First-principles data

Formula & System & Theory & Remark & Binding energy (positive if bound) relative to interstitial H 6.3 Å into the amorphous In3GaZn2O8 (Fermi level at the VBM of amorphous In3GaZn2O8) [eV] \\
\hline
aluminum on the indium site with added hydrogen near the interface of a-HfO$_{2}$ on a-In$_{3}$GaZn$_{2}$O$_{8}$ & 3.3 Å from interface 1 on the amorphous In$_{3}$GaZn$_{2}$O$_{8}$ side & HSE06 & one site in one model; includes a wider rearrangement of the stack; its depth differs with its charge; not checked against measurements & -0.55 \\